Crystal & Symmetry & Functional & Result \\
\hline
ordered Sr0.75Ca0.25Pd2 & R3m, #160 & r²SCAN & mean Bader basin volume (Sr) 17.7 Å³; mean Bader basin volume (Ca) 13.9 Å³; mean Bader basin volume (Pd) 21.4 Å³ \\
AuGaSe2 & I-42m, #121 & r²SCAN+rVV10 & mean Bader basin volume (Au) 27.7 Å³; mean Bader basin volume (Ga) 14.3 Å³; mean Bader basin volume (Se) 30.6 Å³ \\
TiV3Pd12 & P4/mmm, #123 & r²SCAN & mean Bader basin volume (Ti) 9.5 Å³; mean Bader basin volume (V) 10.3 Å³; mean Bader basin volume (Pd) 16.2 Å³ \\
PrFeSi2 & Cmcm & r²SCAN & mean Bader basin volume (Pr) 19.8 Å³; mean Bader basin volume (Fe) 13.8 Å³; mean Bader basin volume (Si) 19.3 Å³ \\